Calculated properties

formula  case  theory  remark  result
SiO2 glass with six Si atoms per OH group (represented by Si36O75H6)  reaction Si-O + CH3OH → Si-OCH3 + H-O of one molecule with one Si-O bond, one scissile bond of 1.63 Å selected for a low-lying transition state, with 4 O around the target Si and 2 Si around the leaving O, whose other bond is at 136° to it  r2SCAN+rVV10  barely checked against measurements; the glass is a bond-switching model; other bonds change too; probably about 0.2 eV too low, to judge by coupled cluster on molecules  ΔE‡ relative to the molecule's lowest minimum beside the bond 0.66 eV
fluorinated TiO2(101) (anatase) bearing 5.2 terminal F/nm² and 5.2 bridging F/nm²  etch step *TiF2 + HF(g) → *TiF2-F + H (on 1 O) (HF splitting its H-F bond), computational cell spanning 1.16 nm² in the surface plane  RPBE//r2SCAN+rVV10  not checked against measurements  Ea (from the adsorbed state) 1.38 eV; energy of the transition state with respect to the infinitely separated reactants 1.38 eV; reverse activation barrier 0.40 eV
a-Si:H supercell of composition H12Si108 (hydrogen atomic fraction 10%)  reaction Si-H + HCl → Si-Cl + H2 of one molecule with one Si-H bond, one 1.49 Å Si–H bond picked for a low transition state, attacked Si bonded to H at 1.49 Å and Si at 2.34, 2.36 and 2.37 Å, leaving H bonded to 1 Si  rev-vdW-DF2 on r2SCAN+rVV10 geometries  barely checked against measurements; a learned potential made the glass; other bonds change too; probably about 0.2 eV too low, to judge by coupled cluster on molecules; the highest of 3 saddles; a higher saddle may lie on the way  ΔE‡ relative to the molecule's lowest minimum beside the bond 1.12 eV
(10-14) surface of MgCl2  ligand transfer Cl* + CH3COOH → CH3COO* + HCl, which hands CH3COO to a top Mg atom (originally bonded to 5 Cl), simulation cell with a 1.56 nm² cross-section parallel to the surface  r2SCAN+rVV10  this method missed its lab check on barriers  Ea from the adsorbed state 0.79 eV; ETS − E_separated reactants -0.37 eV; backward barrier from the adsorbed product state 0.01 eV; largest cumulative energy rise from any state to a later one on the reaction and desorption pathway 1.16 eV
Ge(111) with one H on each top Ge atom  etch step (*Ge)3Ge(CH3) + HF(g) → (*Ge)2GeF(CH3) + *GeH (HF breaking the Ge-Ge back bond), simulation cell with a 1.25 nm² cross-section parallel to the surface  HSE06-D3(BJ)//r2SCAN+rVV10  r2SCAN+rVV10 missed its lab check on barriers  Ea from the adsorbed state 2.25 eV; ETS − E_separated reactants 2.09 eV; reverse activation barrier, Ea,rev 1.34 eV
β-phase Si3N4 (0001) surface functionalized with OH at 6.0 groups/nm² and NH at 6.0 groups/nm²  etch step (*N)2(*NH)Si(OH) + HF(g) + NH3(g) → (*N)(*NH)SiF(OH) + *NH + NH3(g) (HF breaking the Si-N back bond (to *N), with NH3 as the proton's relay), computational cell spanning 1.50 nm² in the surface plane  RPBE//r2SCAN+rVV10  r2SCAN+rVV10 missed its lab check on barriers; a higher saddle may lie on the way; a proton is already shared or passed in the adsorbed state; the saddle covers only a later part of the step; the surface is metastable, as it has a lower form  Ea (from the adsorbed state) 1.68 eV; max(E_later − E_earlier) over all pairs of states on the reaction pathway, desorption included 1.68 eV
Si(110), with one H on each top Si atom  etch step (*Si)(*SiH)2Si(CH3) + H2O(g) → (*Si)(*SiH)Si(CH3)(OH) + *SiH2 (H2O breaking the Si-Si chain bond), 1.25 nm² cell  RPBE//r2SCAN+rVV10  r2SCAN+rVV10 missed its lab check on barriers  Ea (from the adsorbed state) 2.67 eV; energy of the transition state with respect to the infinitely separated reactants 2.70 eV; reverse activation barrier 1.33 eV
α-cristobalite SiO2(101) with 4.9 single silanols per nm²  reaction O-SiH2(NEt2)* + N2H4 → O-SiH2(NHNH2)* + HNEt2 (co-reactant's ligand exchange; following O-H* + SiH2(NEt2)2 → O-SiH2(NEt2)* + HNEt2; the grafted Si is bonded to one O of the surface), 1.63 nm² cell  rev-vdW-DF2//r2SCAN+rVV10  r2SCAN+rVV10 missed its lab check on barriers; a higher saddle may lie on the way  activation energy Ea measured from the adsorbed state 0.75 eV; barrier height measured from the separated reactants -0.11 eV; overall barrier Eb (biggest climb from any state to a downstream state, up to and including desorption) 0.98 eV
clean InAs(001) β2(2×4)  reaction Zn(CH3)2(g) → ZnCH3* + CH3* (dissociative adsorption; ZnCH3 goes to the As atom and CH3 to the In atom) at a threefold atom at the trench's edge and the dimer atom that it bears (bare In and bare As), cell cross-section 2.96 nm² parallel to the surface  RPBE//r2SCAN+rVV10  r2SCAN+rVV10 missed its lab check on barriers  Ea from the adsorbed state 0.10 eV; ETS − E(separated reactants) 0.44 eV; barrier for the reverse reaction 0.78 eV; overall energy barrier (largest rise from any state to a later one) 0.44 eV
GaN(0001) surface with OH on three out of every four top Ga atoms and H2O on the fourth  reaction O-H* + TiCl4 → O-TiCl3* + HCl (first ligand exchange), cell cross-section 1.05 nm² parallel to the surface  HSE06-D3(BJ)//r2SCAN+rVV10  r2SCAN+rVV10 missed its lab check on barriers; a higher saddle may lie on the way; other bonds change too; the polar slab has an unscreened field; the saddle may be that of another motion  Ea from the adsorbed state 1.49 eV; ETS − E(separated reactants) -0.28 eV; reverse barrier relative to an intermediate state 1.60 eV; max(Ej − Ei) over all states i and later states j of the reaction path, including the desorbed state 1.49 eV
hydroxylated monoclinic-phase HfO2(-111) at 2.3 terminal plus 2.3 bridging OH per nm²  reaction O-H* + ZnCl2 → O-ZnCl* + HCl (first ligand exchange), calculated in a cell of 1.31 square nanometers  RPBE//r2SCAN+rVV10  r2SCAN+rVV10 missed its lab check on barriers  activation energy Ea measured from the adsorbed state 2.11 eV; barrier height measured from the separated reactants 1.25 eV; backward activation energy from the adsorbed product complex 0.09 eV
AlN(10-10), with one NH2 on each top Al and one H on each top N  etch step *Al + *NH2 + HCl(g) → *Al-Cl + NH3(g) (HCl turning NH2 into NH3; once the site has reacted with 1 HCl), 0.93 nm² cell  RPBE//r2SCAN+rVV10  not checked against measurements; includes the relief of any strain from the step before; no saddle was found  Ea (from the adsorbed state) 3.47 eV
(100) surface of LiF  ligand transfer F* + BFCl2 → Cl* + BF2Cl, which hands Cl to a top Li atom (originally bonded to 5 F), simulation cell with a 1.18 nm² cross-section parallel to the surface  RPBE//r2SCAN+rVV10  r2SCAN+rVV10 missed its lab check on barriers; a higher saddle may lie on the way; a lower path may exist; the saddle covers only a later part of the step  Ea from the adsorbed state 0.27 eV; ETS − E_separated reactants 0.21 eV
α-Al2O3(0001) hydroxylated to 15.3 bridging OH/nm²  reaction O-H* + Si(NCO)4 → O-Si(NCO)3* + HNCO (first ligand exchange), calculated in a cell of 1.37 square nanometers  HSE06-D3(BJ)//r2SCAN+rVV10  r2SCAN+rVV10 missed its lab check on barriers  activation energy Ea measured from the adsorbed state 0.77 eV; barrier height measured from the separated reactants -0.27 eV; backward activation energy from the adsorbed product complex 1.16 eV; overall barrier Eb (biggest climb from any state to a downstream state, up to and including desorption) 0.77 eV
monoclinic ZrO2(001) hydroxylated to 7.5 bridging OH/nm²  reaction O-H* + TaCl5 → O-TaCl4* + HCl (first ligand exchange), calculated in a cell of 1.07 square nanometers  HSE06-D3(BJ)//r2SCAN+rVV10  r2SCAN+rVV10 missed its lab check on barriers; a higher saddle may lie on the way; a lower path may exist; the saddle may be that of another motion  activation energy (from an intermediate) 1.55 eV; barrier height measured from the separated reactants -1.34 eV; reverse reaction barrier, measured from an intermediate 1.35 eV
otherwise clean InN(10-10)  reaction NH3(g) + C2H5* → NH2* + C2H6(g) (exchange with a surface group; the molecule's H atom bonds to the surface group's C atom, and the rest of the molecule stays on the surface) at a surface In atom, a neighbouring N bears H, 1.61 nm² cell  RPBE//r2SCAN+rVV10  not checked against measurements; the barrier may be largely the molecule's release from another site  Ea from the adsorbed state 1.49 eV; ETS − E(separated reactants) 0.59 eV; backward barrier from the adsorbed products 0.54 eV
α-AlF3(01-12), six-coordinated site  ligand transfer F* + HI → I* + HF, which hands I to a top Al atom (originally bonded to 6 F), simulation cell with a 1.92 nm² cross-section parallel to the surface  r2SCAN+rVV10  this method missed its lab check on barriers; a higher saddle may lie on the way; the barrier may be largely the molecule's release from another site  Ea from the adsorbed state 1.13 eV; ETS − E_separated reactants 0.28 eV; backward barrier from the adsorbed product state 1.39 eV; largest cumulative energy rise from any state to a later one on the reaction and desorption pathway 1.62 eV
hydroxylated bixbyite In2O3(111) with 3.4 bridging OH/nm²  reaction O-SnCl3* + H2O → O-SnCl2(OH)* + HCl (co-reactant's ligand exchange; following O-H* + SnCl4 → O-SnCl3* + HCl; the grafted Sn is bonded to one O and one OH of the surface), cell cross-section 1.78 nm² parallel to the surface  ωB97M-V//r2SCAN+rVV10  r2SCAN+rVV10 missed its lab check on barriers; no saddle was found; the barrier may be largely the molecule's release from another site  Ea from the adsorbed state 1.62 eV
clean InP(110) surface  reaction Sb(CH3)3(g) → Sb(CH3)2* + CH3* (dissociative adsorption; Sb(CH3)2 goes to the P atom and CH3 to the In atom) at two bonded surface atoms (bare In and bare P), calculated in a cell of 1.47 square nanometers  RPBE//r2SCAN+rVV10  r2SCAN+rVV10 missed its lab check on barriers; a higher saddle may lie on the way  activation energy Ea measured from the adsorbed state 1.84 eV; barrier height measured from the separated reactants 1.63 eV; activation energy of the backward reaction 1.75 eV
otherwise H-covered Si(001)-2×1, with its top layer of Ge  reaction Ga(C2H5)2* → GaH(C2H5)* + C2H4(g) (β-hydride elimination; the group's β H atom goes to the Ga atom that bore the alkyl) at the two atoms of one dimer (Ge-Ga(C2H5)2 and Ge-H), 2.36 nm² cell  HSE06-D3(BJ)//r2SCAN+rVV10 with a CCSD(T) cluster correction  not checked against measurements  activation energy 1.48 eV; backward activation energy from the adsorbed product complex 0.63 eV; overall barrier Eb (biggest climb from any state to a downstream state, up to and including desorption) 1.48 eV
amorphous GeS2 network  reaction Ge-S + H2 → Ge-H + H-S of one molecule with one Ge-S bond, at the bond site of the lowest-energy saddle point identified  r2SCAN+rVV10  barely checked against measurements; a learned potential made the glass; probably about 0.2 eV too low, to judge by coupled cluster on molecules; a higher saddle may lie on the way  ΔE‡ relative to the molecule's lowest minimum beside the bond 0.62 eV